Computed values

[DD-r2SCAN] silicon (Si), pair made of a substitutional antimony dopant and a chlorine interstitial defect, spin-polarized, total moment 1 μB at charge state +1 and 0 μB at charge state 0, not the lowest-energy structure but a metastable one at charge state +1 (remark: it has rearranged away from the named sites; one charge is never the lowest (negative U); the pair isn't bound at some charges; such barriers missed their lab check, and real ones can be far lower): electron capture barrier from Marcus theory (initial charge state +1) = 0.48 eV
[HSE] sinoite (disilicon dinitride oxide), pair made of antisite oxygen on the nitrogen sublattice and a nitrogen-site vacancy, lowest formation energy configuration for each q (remark: not checked against measurements): defect relaxation volume for q = 0 = -2.2 Å^3, rate of change of formation energy with (001) in-plane biaxial tensile strain at charge 0 = -128 meV/%, strain derivative of the defect formation energy under uniaxial tension along [100], charge state 0 = -16 meV/%
[DD-r2SCAN] beta-silicon nitride, palladium on the silicon site, net spin moment: 2 μB for charge -2, 1 μB for charge -3 (remark: such values missed their lab check): reorganisation energy λ for q = -2, starting at the q = -3 equilibrium geometry = 1.24 eV, HR factor, q = -2, starting at the q = -3 geometry = 48, ħΩ (charge -2, -2/-3 configuration coordinate) = 23 meV, reorganisation energy λ for q = -3, starting at the q = -2 equilibrium geometry = 0.76 eV, HR factor, q = -3, starting at the q = -2 geometry = 29, ħΩ (charge -3, -2/-3 configuration coordinate) = 20 meV
[transition-state theory on r2SCAN+rVV10] amorphous SiO2 with 4.1 OH per nm², reaction O-H* + Hf(NMe2)4 → O-Hf(NMe2)3* + HNMe2 (Hf(NMe2)4 = tetrakis(dimethylamido)hafnium) at a full inhibitor layer of dichlorodimethylsilane (bound by SiMe2Cl2 + H* → SiC2H6Cl* + HCl; 2.8 per nm²), less one molecule per cell,, 1.45 nm² cell, gas at 10 Pa (remark: not checked against measurements; from a constrained structure, not a true saddle; one patch of a glass that a learned potential made; the slab has a lower form; with estimated vibrations): log10 of the site-normalized net reaction rate in s⁻¹ at 150 °C, with competing channels neglected = 2.7, log10 of the site-normalized net reaction rate in s⁻¹ at 250 °C, with competing channels neglected = 1.1, log10 of the site-normalized net reaction rate in s⁻¹ at 350 °C, with competing channels neglected = 0.1
[optB86b-vdW] 4-layer WSe2 slab in the AbA-BcB-CaC-AcA configuration, stacking sequence read from the bottom up, capital letters denote anions (remark: not checked against measurements): average electrostatic potential at the atoms of layer 2 relative to those of layer 1 (layers numbered from the bottom) = -41.0 mV, average electrostatic potential at the atoms of layer 3 relative to those of layer 2 (layers numbered from the bottom) = -50.0 mV, average electrostatic potential at the atoms of layer 4 relative to those of layer 3 (layers numbered from the bottom) = -9.8 mV
[harmonic transition-state theory on r2SCAN+rVV10//rev-vdW-DF2] reaction Ni(CH2CHCH2)(Cp)* → Ni(cyclo[CCHCHCHCH])(CH2CHCH2)* + H* on Ni(111) (remark: the same calculation in rev-vdW-DF2 missed its lab check on barriers): log10 of the forward rate constant in s⁻¹ at 200 °C = 8.6, log10 of the forward rate constant in s⁻¹ at 300 °C = 9.4, log10 of the forward rate constant in s⁻¹ at 400 °C = 9.9, common logarithm of the rate constant of the back reaction in s⁻¹ per site, at 300 °C and unit coverages = -6.6, log10 γ at 300 °C, γ = reaction probability per gas-surface collision = 0.0
[PBE0-D3(BJ)//ωB97X-D3(BJ)] gas-phase reaction in which SiH2Cl2 adds oxidatively to the acetylacetonato complex Ir(acac)(CO)2 to produce Ir(SiH2Cl)(acac)Cl(CO)2, acac: acetylacetonate (remark: the same calculation in ωB97M-V missed its lab check on activation energies; part of the path wasn't followed, so the barrier may be higher): activation enthalpy at 298 K relative to the separated reactants on the singlet surface = 73.4 kJ/mol
[rev-vdW-DF2] splitting of Rh(CH3)(PF3)2* into co-products Rh(PF3)2* and CH3* on the (211) face of rhodium (remark: this method puts whole depositions too far uphill): energy change of the surface reaction, each species adsorbed on its own = -0.73 eV
[PBE0-D3(BJ)] gas-phase reaction HfCp2Me2 + HF → HfCpMe2F + CpH (remark: not checked against measurements): reaction enthalpy change, ΔH_rxn (298 K) = -24.6 kJ/mol, ΔS of reaction at T = 298 K and p = 1 bar = 62 J/(mol K)
[LC-ωPBE-D3(BJ)/SMD//B3LYP-D4] cleavage of the Al–O bond by H3PO4 in water for the Al(OH)2(H2O)-OAl(OH)2(H2O) cluster model of Al2O3, plus 3 explicit H2O, etchant conc. 1 M, route beginning with attachment of the incoming group to the metal (remark: this method missed its lab check; includes the metal's uptake of water; the metal may hold too few waters; forms with a further bridge, which can be much lower, were left out): free energy of the pre-reaction complex with respect to the isolated reactants at 25 °C = -14.7 kJ/mol, ΔG of TS1 for Al-O bond formation at 25 °C with respect to the separate reactants = 6.8 kJ/mol, ΔG of the intermediate vs. separated reactants (bond intact, new ligand other than H2O on the metal, 25 °C) = -60.4 kJ/mol, Gibbs free energy of TS2 (Al–O bond cleavage) relative to the separated reactants at 25 °C = -9.6 kJ/mol, Gibbs energy ΔG of the post-reactive complex relative to the reactants at infinite separation (25 °C) = -38.2 kJ/mol
[r²SCAN] ruthenium (Ru) (P63/mmc), C-C pair (interstitial C), supercell size: 96 sites (remark: not checked against measurements; may not be converged with the cell's size; may not be converged with the k-mesh): E_bind for the most energetically favourable geometry found (positive if bound) = 0.031 eV
[rev-vdW-DF2 on r2SCAN+rVV10 geometries] amorphous hydrogenated silicon carbonitride (a-SiCN:H) containing 39 at.% hydrogen (Si36N22C28H54 model), reaction Si-N + HF → Si-F + H-N of one molecule with one Si-N bond, mean of representative bonds, n = 3 (remark: barely checked against measurements; the glass is a bond-switching model; probably about 0.2 eV too low, to judge by coupled cluster on molecules; at some sites the attacked bond doesn't fully break; at some sites a higher saddle may lie on the way): energy of the transition state with respect to the separated reactants (free molecule and glass) = 0.78 eV, Ea (from the molecule's lowest state next to the bond) = 1.25 eV
[ωB97X-D3(BJ)] homogeneous gas-phase protolytic reaction between ZrCl4 and H2O2 producing Zr(OOH)Cl3 and HCl: activation entropy ΔS‡ at 298 K and 1 bar for the singlet pathway from isolated reactants = -158.9 J/(mol K), vibrational zero-point component of Δ‡H on the singlet PES referenced to the separated reactants = -6.4 kJ/mol
[optB88-vdW on rev-vdW-DF2 geometries] adsorbate-free Mo(110) surface, ordered monolayer of the phosphonic acid C4H11O3P (R-PO(OH)2 → RPO3H* + ½ H2, R = butyl), areal density 4.77 nm⁻², 1-molecule supercell (remark: this kind of calculation missed its lab check; such changes were mostly too negative; noisy by about 0.05 eV): coating-induced work function change = -2.73 eV
[rev-vdW-DF2] one bromine atom incorporated on the scandium sublattice of Al3Sc at 2.6 Å below the Al/Sc-terminated (111) face, Br shifts off the site during geometry optimization (remark: this method missed its lab check on pure metals): substitution energy of Br for Sc (Br referenced to gas-phase HBr minus ½ H2, Sc to solid Sc) = 2.85 eV, segregation energy relative to the equivalent site 4.9 Å below the surface (negative if this site is favored) = -1.49 eV
[HSE06 on r2SCAN geometries] amorphous Ga2O3, O atom (bonded to 3 Ga at 1.85 to 2.09 Å), no defects, quench #1 (remark: such values missed their lab check; a learned potential made the glass): ¹⁷O quadrupolar coupling constant C_Q = 5.20 MHz